Computed values

At the DFT-r2SCAN level, Y5AsS4 in Immm shows an energy of formation of -2.19 eV/atom.
At the r2SCAN+U level, NaMo2(PO4)3 in C2 shows an energy of formation of -2.38 eV/atom.